Relaxed structures from a DFT study of interstitial Cu at the 90° Shockley partial in Ge (Fd-3m)

They can include metastable forms and reference structures, such as a clean host or a free molecule. Learned potentials proposed many of the starting structures, and made any amorphous part.

The host after the guest has left (Ge576), relaxed in r2SCAN:
576
Lattice="19.6666 -19.7399 -0.006 21.9507 19.7399 -0.0039 0 0 16.0607" pbc="T T T"
Ge 24.111 -13.565 0.035
Ge 17.207 -13.55 0.028
Ge 19.515 -12.733 0.025
Ge 26.377 -12.694 0.029
Ge 12.464 -10.271 0.02
Ge 7.797 -6.945 0.043
Ge 10.129 -6.039 0.041
Ge 32.129 3.549 0.027
Ge 32.099 6.066 0.022
Ge 34.43 6.968 0.028
Ge 27.425 9.434 0
Ge 29.757 10.292 0.02
Ge 15.829 12.709 0.013
Ge 22.709 12.738 0.025
Ge 18.104 13.562 0.017
Ge 25.021 13.559 0.036
Ge 21.942 -16.861 0.083
Ge 17.321 -16.01 0.06
Ge 10.114 -3.518 0.066
Ge 33.196 -3.038 0.051
Ge 5.272 -2.874 0.101
Ge 39.686 -0.414 0.122
Ge 37.365 0.434 0.143
Ge 36.974 2.89 0.057
Ge 9.044 3.026 0.113
Ge 4.545 3.722 0.091
Ge 18.005 16.012 0.059
Ge 24.916 16.021 0.075
Ge 20.276 16.857 0.069
Ge 2.582 0.416 0.176
Ge 4.937 -0.414 0.254
Ge 32.815 -0.652 0.418
Ge 9.485 0.648 0.545
Ge 30.504 -0.635 1.421
Ge 11.858 0.667 1.496
Ge 29.891 -2.983 1.842
Ge 16.444 -0.412 1.77
Ge 18.806 0.414 1.843
Ge 29.777 -10.227 1.938
Ge 32.071 -7.059 1.93
Ge 27.528 -6.172 1.932
Ge 20.771 -3.702 1.916
Ge 27.573 -3.727 1.918
Ge 13.726 -3.625 1.898
Ge 16.127 -2.86 1.898
Ge 23.108 -2.873 1.92
Ge 23.537 -0.433 1.937
Ge 19.108 2.866 1.9
Ge 12.31 3.048 1.865
Ge 28.578 3.583 1.934
Ge 21.446 3.701 1.919
Ge 14.622 3.76 1.882
Ge 14.679 6.2 1.92
Ge 16.98 7.003 1.945
Ge 10.125 7.098 1.938
Ge 12.426 10.259 1.941
Ge 13.708 -13.553 2.04
Ge 20.671 -13.565 2.042
Ge 16.026 -12.726 2.03
Ge 22.963 -12.737 2.037
Ge 15.985 -10.256 2
Ge 22.92 -10.281 1.996
Ge 11.299 -9.411 2.03
Ge 18.311 -9.448 1.991
Ge 25.212 -9.438 1.986
Ge 18.336 -6.983 1.954
Ge 25.227 -6.992 1.954
Ge 11.305 -6.905 2.035
Ge 20.665 -6.166 1.951
Ge 34.351 -6.231 2.023
Ge 13.664 -6.109 1.955
Ge 25.996 0.345 1.996
Ge 26.168 2.819 1.971
Ge 33.465 2.821 2.042
Ge 28.591 6.087 1.976
Ge 21.551 6.164 1.95
Ge 7.855 6.251 2.047
Ge 30.936 6.938 2.024
Ge 23.885 6.982 1.965
Ge 16.997 9.45 1.978
Ge 23.913 9.45 1.994
Ge 30.93 9.442 2.024
Ge 19.291 10.283 1.99
Ge 26.242 10.269 2.003
Ge 19.249 12.739 2.025
Ge 26.213 12.744 2.037
Ge 21.543 13.566 2.037
Ge 18.49 -16.85 2.083
Ge 20.781 -16.023 2.084
Ge 6.586 -6.149 2.057
Ge 34.283 -3.798 2.078
Ge 6.503 -3.674 2.096
Ge 36.523 -2.893 2.065
Ge 8.822 -2.771 2.112
Ge 5.692 2.89 2.111
Ge 35.761 3.717 2.051
Ge 7.914 3.82 2.108
Ge 21.436 16.024 2.076
Ge 23.727 16.851 2.091
Ge 1.473 -0.424 2.182
Ge 36.316 -0.425 2.159
Ge 34.02 0.392 2.241
Ge 40.743 0.424 2.158
Ge 6.048 0.438 2.287
Ge 8.428 -0.328 2.481
Ge 12.929 -0.311 3.577
Ge 30.589 0.403 3.664
Ge 15.327 0.427 3.754
Ge 28.632 -9.444 3.947
Ge 28.623 -7.024 3.939
Ge 30.926 -6.266 3.926
Ge 24.133 -3.771 3.936
Ge 30.9 -3.846 3.888
Ge 17.277 -3.693 3.913
Ge 19.634 -2.876 3.918
Ge 12.556 -2.76 3.898
Ge 19.922 -0.423 3.851
Ge 22.276 0.416 3.868
Ge 29.927 2.81 3.893
Ge 15.674 2.874 3.88
Ge 22.581 2.87 3.921
Ge 17.994 3.697 3.909
Ge 24.95 3.685 3.931
Ge 11.262 3.931 3.898
Ge 18.096 6.157 3.946
Ge 11.265 6.333 3.934
Ge 13.578 7.044 3.931
Ge 13.574 9.465 3.945
Ge 17.192 -13.561 4.049
Ge 19.5 -12.748 4.044
Ge 26.378 -12.694 4.043
Ge 19.455 -10.289 4.006
Ge 26.341 -10.26 3.998
Ge 12.486 -10.239 4.037
Ge 21.762 -9.475 4
Ge 14.818 -9.423 4.005
Ge 21.773 -7.023 3.966
Ge 14.833 -6.947 3.967
Ge 17.182 -6.157 3.957
Ge 24.076 -6.211 3.963
Ge 26.43 -3.008 3.953
Ge 33.109 -2.911 4.046
Ge 32.249 3.671 4.039
Ge 32.161 6.146 4.035
Ge 25.046 6.154 3.965
Ge 20.409 6.99 3.96
Ge 27.4 6.956 3.963
Ge 34.473 7.016 4.044
Ge 27.423 9.445 4.004
Ge 20.436 9.451 3.993
Ge 15.865 10.275 3.989
Ge 22.749 10.274 4.004
Ge 29.759 10.289 4.035
Ge 15.826 12.711 4.029
Ge 22.711 12.738 4.039
Ge 18.097 13.571 4.036
Ge 25.023 13.559 4.05
Ge 21.943 -16.861 4.101
Ge 17.3 -16.022 4.084
Ge 24.111 -13.565 4.051
Ge 7.8 -6.947 4.059
Ge 10.131 -6.041 4.057
Ge 10.117 -3.518 4.081
Ge 5.273 -2.874 4.117
Ge 36.945 2.885 4.087
Ge 9.044 3.026 4.128
Ge 4.546 3.722 4.108
Ge 17.998 16.025 4.077
Ge 24.918 16.021 4.091
Ge 20.27 16.863 4.092
Ge 26.883 -0.63 4.153
Ge 32.848 -0.442 4.2
Ge 39.63 -0.415 4.179
Ge 2.586 0.417 4.197
Ge 37.276 0.422 4.22
Ge 4.94 -0.414 4.271
Ge 9.489 0.647 4.56
Ge 29.159 -0.659 5.293
Ge 11.864 0.667 5.51
Ge 29.732 -3.007 5.835
Ge 16.445 -0.414 5.787
Ge 32.069 -7.07 5.927
Ge 27.498 -3.888 5.945
Ge 20.739 -3.717 5.94
Ge 13.725 -3.627 5.915
Ge 16.126 -2.863 5.915
Ge 23.061 -2.888 5.941
Ge 23.273 -0.428 5.914
Ge 18.806 0.411 5.859
Ge 25.582 0.389 5.932
Ge 26.087 2.821 5.923
Ge 19.106 2.863 5.913
Ge 12.313 3.048 5.88
Ge 28.533 3.574 5.867
Ge 21.442 3.699 5.929
Ge 14.625 3.758 5.896
Ge 28.57 6.08 5.944
Ge 14.681 6.199 5.934
Ge 12.426 10.251 5.948
Ge 15.975 -10.269 6.019
Ge 22.9 -10.306 6.014
Ge 29.774 -10.226 5.953
Ge 18.301 -9.459 6.01
Ge 25.188 -9.478 6.006
Ge 11.294 -9.418 6.047
Ge 18.322 -6.995 5.973
Ge 25.181 -7.048 5.976
Ge 27.481 -6.291 5.966
Ge 20.647 -6.178 5.97
Ge 34.329 -6.197 6.012
Ge 13.661 -6.112 5.971
Ge 34.253 -3.75 6.041
Ge 21.551 6.163 5.963
Ge 30.923 6.92 6.033
Ge 16.982 7.001 5.958
Ge 23.884 6.983 5.974
Ge 10.125 7.099 5.953
Ge 16.998 9.447 5.99
Ge 30.924 9.43 6.043
Ge 23.913 9.451 6.007
Ge 19.291 10.284 6.003
Ge 26.243 10.269 6.014
Ge 19.248 12.74 6.038
Ge 18.485 -16.855 6.101
Ge 20.774 -16.03 6.1
Ge 13.688 -13.571 6.065
Ge 20.662 -13.577 6.059
Ge 22.952 -12.755 6.054
Ge 16.01 -12.741 6.054
Ge 11.302 -6.91 6.053
Ge 6.587 -6.15 6.072
Ge 6.506 -3.674 6.111
Ge 36.499 -2.88 6.08
Ge 8.824 -2.771 6.128
Ge 33.407 2.826 6.1
Ge 5.694 2.89 6.127
Ge 35.728 3.695 6.092
Ge 7.916 3.82 6.124
Ge 7.855 6.251 6.063
Ge 26.214 12.744 6.051
Ge 21.544 13.564 6.051
Ge 21.434 16.022 6.092
Ge 23.726 16.85 6.106
Ge 1.473 -0.425 6.197
Ge 36.087 -0.433 6.218
Ge 40.742 0.422 6.178
Ge 6.052 0.438 6.303
Ge 33.672 0.36 6.342
Ge 8.433 -0.328 6.496
Ge 12.931 -0.311 7.593
Ge 28.978 0.328 7.586
Ge 15.329 0.427 7.772
Ge 30.912 -6.281 7.904
Ge 30.888 -3.862 7.857
Ge 17.262 -3.704 7.935
Ge 19.616 -2.883 7.944
Ge 26.473 -2.902 7.924
Ge 12.556 -2.761 7.914
Ge 19.878 -0.426 7.897
Ge 26.662 -0.434 7.93
Ge 22.211 0.421 7.929
Ge 29.608 2.742 7.911
Ge 15.675 2.874 7.896
Ge 22.569 2.87 7.937
Ge 17.995 3.695 7.925
Ge 24.942 3.687 7.936
Ge 11.266 3.931 7.913
Ge 11.268 6.333 7.948
Ge 13.581 7.044 7.945
Ge 19.458 -10.285 8.024
Ge 26.338 -10.272 8.017
Ge 14.792 -9.453 8.022
Ge 21.766 -9.464 8.017
Ge 28.632 -9.469 7.975
Ge 28.621 -7.058 7.968
Ge 14.816 -6.968 7.985
Ge 21.782 -7.006 7.984
Ge 17.167 -6.171 7.976
Ge 24.087 -6.176 7.978
Ge 24.169 -3.721 7.952
Ge 18.097 6.155 7.96
Ge 25.042 6.156 7.976
Ge 27.401 6.945 7.964
Ge 20.409 6.989 7.974
Ge 27.422 9.436 8.011
Ge 13.575 9.465 7.956
Ge 20.436 9.451 8.005
Ge 15.861 10.286 7.992
Ge 22.749 10.273 8.018
Ge 29.756 10.287 8.049
Ge 15.816 12.728 8.021
Ge 18.093 13.571 8.046
Ge 21.942 -16.865 8.116
Ge 17.298 -16.024 8.102
Ge 17.191 -13.564 8.066
Ge 24.108 -13.571 8.068
Ge 19.501 -12.746 8.061
Ge 26.375 -12.703 8.062
Ge 12.453 -10.286 8.054
Ge 7.799 -6.949 8.074
Ge 10.13 -6.042 8.073
Ge 10.117 -3.519 8.097
Ge 33.127 -2.986 8.076
Ge 5.274 -2.875 8.131
Ge 36.942 2.881 8.107
Ge 9.049 3.026 8.143
Ge 32.072 3.513 8.069
Ge 4.545 3.718 8.124
Ge 32.072 6.04 8.059
Ge 34.408 6.948 8.062
Ge 22.711 12.736 8.053
Ge 25.023 13.558 8.064
Ge 17.986 16.025 8.087
Ge 24.919 16.02 8.105
Ge 20.26 16.86 8.101
Ge 39.595 -0.42 8.171
Ge 2.587 0.414 8.211
Ge 37.224 0.413 8.207
Ge 4.942 -0.415 8.285
Ge 32.633 -0.609 8.448
Ge 9.495 0.648 8.576
Ge 30.255 -0.661 9.405
Ge 11.87 0.667 9.528
Ge 16.43 -0.413 9.817
Ge 32.064 -7.062 9.927
Ge 27.556 -3.762 9.926
Ge 13.72 -3.63 9.933
Ge 29.861 -3.034 9.875
Ge 16.119 -2.864 9.936
Ge 23.315 -0.419 9.936
Ge 18.783 0.415 9.899
Ge 25.642 0.421 9.947
Ge 19.103 2.865 9.934
Ge 12.316 3.049 9.897
Ge 28.466 3.634 9.931
Ge 14.628 3.759 9.914
Ge 14.683 6.2 9.95
Ge 15.969 -10.276 10.034
Ge 22.915 -10.288 10.028
Ge 29.779 -10.24 9.976
Ge 18.297 -9.461 10.025
Ge 25.205 -9.448 10.019
Ge 18.321 -6.996 9.989
Ge 25.215 -7.006 9.984
Ge 20.648 -6.174 9.986
Ge 27.513 -6.2 9.961
Ge 34.341 -6.232 10.034
Ge 13.657 -6.116 9.988
Ge 20.747 -3.713 9.956
Ge 23.073 -2.876 9.957
Ge 26.059 2.861 9.959
Ge 21.441 3.703 9.951
Ge 28.544 6.117 9.984
Ge 21.55 6.165 9.98
Ge 16.984 7.003 9.97
Ge 23.884 6.984 9.99
Ge 10.128 7.089 9.972
Ge 23.912 9.45 10.022
Ge 16.996 9.452 9.996
Ge 12.424 10.256 9.955
Ge 19.292 10.281 10.017
Ge 26.243 10.264 10.026
Ge 19.246 12.738 10.049
Ge 18.488 -16.855 10.113
Ge 20.778 -16.026 10.114
Ge 13.674 -13.587 10.077
Ge 20.668 -13.57 10.073
Ge 15.999 -12.748 10.066
Ge 22.96 -12.742 10.068
Ge 11.287 -9.424 10.063
Ge 11.299 -6.914 10.069
Ge 6.586 -6.151 10.086
Ge 34.269 -3.8 10.072
Ge 6.506 -3.676 10.125
Ge 36.501 -2.886 10.096
Ge 8.824 -2.772 10.142
Ge 33.382 2.781 10.104
Ge 5.696 2.888 10.14
Ge 35.705 3.679 10.098
Ge 7.917 3.818 10.139
Ge 7.856 6.248 10.079
Ge 30.904 6.917 10.056
Ge 30.919 9.427 10.059
Ge 26.215 12.74 10.063
Ge 21.543 13.561 10.064
Ge 21.432 16.02 10.102
Ge 23.725 16.846 10.118
Ge 1.462 -0.429 10.202
Ge 36.128 -0.435 10.248
Ge 40.724 0.418 10.173
Ge 6.058 0.437 10.314
Ge 33.736 0.33 10.393
Ge 8.435 -0.329 10.509
Ge 12.93 -0.311 11.617
Ge 29.254 0.321 11.556
Ge 15.328 0.429 11.803
Ge 30.936 -6.317 11.94
Ge 30.939 -3.915 11.898
Ge 26.523 -2.875 11.934
Ge 12.553 -2.761 11.931
Ge 19.903 -0.422 11.917
Ge 26.864 -0.428 11.856
Ge 29.653 2.764 11.914
Ge 15.678 2.876 11.917
Ge 18 3.698 11.948
Ge 11.264 3.928 11.93
Ge 19.464 -10.279 12.036
Ge 26.341 -10.264 12.029
Ge 21.774 -9.454 12.03
Ge 28.63 -9.45 11.981
Ge 14.794 -9.45 12.037
Ge 14.819 -6.965 12
Ge 21.798 -6.994 11.995
Ge 28.625 -7.032 11.967
Ge 17.171 -6.167 11.991
Ge 24.108 -6.158 11.988
Ge 17.269 -3.701 11.951
Ge 24.205 -3.7 11.957
Ge 19.625 -2.878 11.96
Ge 22.247 0.424 11.95
Ge 22.566 2.876 11.963
Ge 24.927 3.703 11.974
Ge 18.097 6.16 11.979
Ge 25.034 6.167 12.002
Ge 11.268 6.329 11.968
Ge 13.578 7.048 11.958
Ge 20.414 6.985 11.996
Ge 27.386 6.97 11.999
Ge 20.437 9.447 12.023
Ge 13.573 9.47 11.968
Ge 27.416 9.452 12.036
Ge 15.867 10.269 12.01
Ge 22.752 10.266 12.038
Ge 15.828 12.701 12.041
Ge 21.948 -16.862 12.126
Ge 17.298 -16.022 12.11
Ge 17.192 -13.561 12.077
Ge 24.112 -13.565 12.081
Ge 19.503 -12.741 12.073
Ge 26.378 -12.697 12.074
Ge 12.456 -10.282 12.068
Ge 7.797 -6.947 12.09
Ge 10.128 -6.042 12.088
Ge 10.115 -3.519 12.112
Ge 33.164 -3.019 12.107
Ge 5.273 -2.877 12.144
Ge 36.942 2.877 12.113
Ge 32.096 3.526 12.08
Ge 4.548 3.722 12.136
Ge 32.082 6.049 12.072
Ge 34.414 6.954 12.076
Ge 29.754 10.289 12.066
Ge 22.711 12.731 12.068
Ge 18.097 13.567 12.06
Ge 25.024 13.55 12.079
Ge 17.995 16.02 12.099
Ge 24.919 16.014 12.117
Ge 20.268 16.859 12.114
Ge 39.622 -0.418 12.189
Ge 2.594 0.416 12.209
Ge 37.263 0.413 12.228
Ge 9.045 3.025 12.159
Ge 4.944 -0.416 12.291
Ge 32.718 -0.637 12.495
Ge 9.486 0.647 12.592
Ge 30.353 -0.653 13.484
Ge 11.858 0.667 13.544
Ge 16.454 -0.413 13.839
Ge 27.589 -3.751 13.941
Ge 13.723 -3.627 13.947
Ge 29.9 -3.029 13.888
Ge 23.42 -0.414 13.929
Ge 18.822 0.412 13.927
Ge 25.79 0.414 13.914
Ge 12.312 3.046 13.913
Ge 28.496 3.639 13.938
Ge 14.623 3.765 13.928
Ge 15.977 -10.269 14.047
Ge 22.922 -10.28 14.041
Ge 29.775 -10.226 13.986
Ge 18.305 -9.454 14.038
Ge 25.212 -9.438 14.031
Ge 32.079 -7.079 13.963
Ge 18.333 -6.989 14.002
Ge 25.228 -6.994 13.997
Ge 20.663 -6.165 13.998
Ge 27.528 -6.19 13.973
Ge 13.66 -6.112 14.002
Ge 20.77 -3.703 13.966
Ge 16.125 -2.861 13.951
Ge 23.105 -2.864 13.964
Ge 19.113 2.866 13.958
Ge 26.096 2.864 13.968
Ge 21.454 3.695 13.986
Ge 28.557 6.121 13.996
Ge 14.679 6.207 13.965
Ge 21.555 6.159 14.006
Ge 16.982 7.004 13.989
Ge 23.89 6.973 14.026
Ge 10.124 7.099 13.985
Ge 23.914 9.444 14.049
Ge 16.997 9.45 14.02
Ge 12.428 10.245 13.981
Ge 19.292 10.281 14.032
Ge 18.5 -16.849 14.12
Ge 20.787 -16.02 14.124
Ge 13.684 -13.58 14.089
Ge 20.675 -13.563 14.085
Ge 16.008 -12.741 14.079
Ge 22.966 -12.735 14.081
Ge 11.292 -9.418 14.076
Ge 11.302 -6.91 14.083
Ge 34.358 -6.254 14.052
Ge 6.584 -6.149 14.103
Ge 34.306 -3.828 14.094
Ge 6.502 -3.674 14.141
Ge 36.525 -2.891 14.115
Ge 33.405 2.783 14.114
Ge 35.722 3.686 14.109
Ge 7.855 6.25 14.094
Ge 30.915 6.925 14.068
Ge 30.924 9.433 14.073
Ge 26.243 10.263 14.056
Ge 19.249 12.736 14.064
Ge 26.212 12.739 14.087
Ge 21.545 13.561 14.078
Ge 21.436 16.018 14.115
Ge 23.729 16.847 14.13
Ge 8.821 -2.771 14.158
Ge 1.491 -0.426 14.207
Ge 40.773 0.427 14.173
Ge 5.692 2.89 14.155
Ge 7.914 3.819 14.154
Ge 36.183 -0.433 14.266
Ge 6.046 0.437 14.33
Ge 33.808 0.335 14.414
Ge 8.426 -0.329 14.526
Ge 12.923 -0.311 15.625
Ge 29.337 0.342 15.604
Ge 15.318 0.431 15.805
Ge 30.95 -3.898 15.926
Ge 26.543 -2.871 15.947
Ge 12.553 -2.76 15.944
Ge 19.978 -0.424 15.937
Ge 26.95 -0.43 15.892
Ge 29.694 2.785 15.925
Ge 15.672 2.877 15.928
Ge 11.262 3.931 15.943
Ge 19.472 -10.272 16.05
Ge 26.342 -10.261 16.043
Ge 14.802 -9.441 16.05
Ge 21.781 -9.448 16.043
Ge 28.63 -9.443 15.997
Ge 14.826 -6.958 16.013
Ge 21.807 -6.988 16.009
Ge 28.627 -7.023 15.987
Ge 30.938 -6.304 15.962
Ge 17.178 -6.162 16.003
Ge 24.117 -6.151 16.002
Ge 17.279 -3.695 15.961
Ge 24.22 -3.692 15.971
Ge 19.64 -2.874 15.969
Ge 22.368 0.403 15.982
Ge 22.607 2.862 15.991
Ge 17.992 3.701 15.959
Ge 24.984 3.657 16.017
Ge 25.058 6.136 16.032
Ge 18.094 6.16 15.994
Ge 11.266 6.333 15.98
Ge 27.411 6.94 16.031
Ge 13.577 7.048 15.979
Ge 20.407 6.992 16.009
Ge 13.574 9.47 15.995
Ge 20.434 9.453 16.039
Ge 15.867 10.274 16.034
Ge 22.748 10.275 16.054
